The ($\mathrm{Ga_{As}}$ + $\mathrm{Ga_{As}}$) complex in gallium arsenide (charge -1, spin 1/2, about C1 symmetry, nucleus: As with 4 Ga at 2.45 to 2.49 Å, 4.14 Å from the atom with the most spin) was studied in r2SCAN on HSE06 geometries (remark: sensitive to the k-mesh; the isotropic part lacks core polarization; in a test radical the isotropic part was over 25% off the all-electron value), where its Fermi contact hyperfine constant of ⁷⁵As equals 33.9 MHz and its ⁷⁵As dipolar hyperfine coupling A$_{dip}$ (A∥ = A$_{iso}$ + 2A_dip) equals 16.3 MHz.